Within SCAN+rVV10, RbCuMnTe2 (space group I-4m2) is found to have a net spin moment of 1.00 μB/atom.
Within HSE06 hybrid DFT, Fe3Ir2PdNi6 (space group Pmm2) (-1.2% biaxial strain in the (001) plane) is found to have a net spin moment of 1.39 μB/atom.
CrSiO3 (space group Pmma) (spins parallel) was studied in PBEsol+SOC, where its net spin moment equals 0.80 μB/atom.
Within TPSS, Ba2CoZnO2S2 (space group P3m1) (on the lattice of Sr2CoZnO2S2) is found to have a net spin moment of 0.38 μB/atom.
ScNiCr2O6 (space group R3) was studied in HSE06 hybrid DFT, where its net spin moment equals 0.30 μB/atom.
Within MS-B86bl, UFeAs2 (space group P4/nmm) (+1% uniaxial strain along [100]) is found to have a net spin moment of 0.16 μB/atom.
Within r2SCAN meta-GGA, Co3Ga (space group Pm-3m) is found to have a net spin moment of 1.14 μB/atom.
TiNi3Si2 (space group P-6m2) (on the lattice of VNi3Si2) was studied in DFT (PBEsol), where its net spin moment equals 0.05 μB/atom.
MoTlOF2 (space group P4/mmm) (P4/mmm order) was studied in HSEsol, where its net spin moment equals 0.00 μB/atom.
SbFeO3 (space group Pnma) was studied in DFT (PBEsol) (remark: not the ground state), where its net spin moment equals 0.61 μB/atom.
SrRuO3 (space group Imma) (+2% biaxial strain in the (010) plane, other dimensions held) was studied in r2SCAN meta-GGA, where its net spin moment equals 0.40 μB/atom. Experimentally, unstrained SrRuO3 (orthorhombic perovskite, Pnma) has a saturation moment per atom of 0.28 μB.
AgCoRhF6 (space group P312) was studied in DFT (PBEsol), where its net spin moment equals 0.33 μB/atom.
Within HSE06 hybrid DFT, SmNiRuGe2 (space group I-4m2) (at 1.5 GPa) is found to have a net spin moment of 1.19 μB/atom.
CaLaMn4Ge4 (space group P4/mmm) was studied in r2SCAN meta-GGA, where its net spin moment equals 1.57 μB/atom.
RuFeCoGa (space group P4/nmm) was studied in HSE06 hybrid DFT, where its net spin moment equals 1.27 μB/atom.
Within PBEsol+D3(BJ), EuFCl (space group P4/nmm) is found to have a net spin moment of 2.33 μB/atom.
Within AM05, MnNi2 (space group Immm) (remark: not the ground state) is found to have a net spin moment of 0.54 μB/atom.
Within DFT (PBEsol), V4O9 (space group Pnma) (+1.5% uniaxial strain along [010], other dimensions held) is found to have a net spin moment of 0.14 μB/atom.
Cr4PdAlS8 (space group F-43m) (spins up-up-down-down) was studied in HSE06 hybrid DFT, where its net spin moment equals 0.00 μB/atom.
Within DFT (PBEsol), SrCaNi4F12 (space group C2/m) (+1% biaxial strain in the (001) plane) is found to have a net spin moment of 0.44 μB/atom.
Within DFT (PBEsol), La3VSb5 (space group P6_3/mcm) is found to have a net spin moment of 0.14 μB/atom.
Within N12, GeCu2O4 (space group C2/c) (-1.5% biaxial strain in the (110) plane) is found to have a net spin moment of 0.00 μB/atom.
La2Ni3MnSn4 (space group P-4m2) was studied in DFT-LDA (remark: not the ground state), where its net spin moment equals 0.32 μB/atom.
Co2CuIn2 (space group I4/mmm) (+2.4% uniaxial strain along [100]) was studied in DFT (PBEsol), where its net spin moment equals 0.60 μB/atom.
Within MS-PBEl, ErV2 (space group P6/mmm) is found to have a net spin moment of 0.98 μB/atom.
Within r2SCAN meta-GGA, GdCoSn2 (space group Cmmm) is found to have a net spin moment of 1.77 μB/atom.
MnPt6In (space group P4/mmm) (+5.4% shear strain between [110] and [001]) was studied in WC, where its net spin moment equals 0.51 μB/atom.
BaEu2Cu6Al3 (space group C2/m) was studied in PBEsol+SOC, where its net spin moment equals 1.16 μB/atom.
Within TM, Mg6MnAs2 (space group P-62m) (-0.75% uniaxial strain along [0001]) is found to have a net spin moment of 0.42 μB/atom.
Mn2CoSi3 (space group Cmmm) was studied in r2SCAN meta-GGA (remark: not the ground state), where its net spin moment equals 0.79 μB/atom.
AlCrRh4Ga2 (space group P4/mmm) was studied in HSE06 hybrid DFT, where its net spin moment equals 0.00 μB/atom.
C14H24N2NiO15P4 (space group C2/c) (at 1 GPa) was studied in mBEEF, where its net spin moment equals 0.03 μB/atom.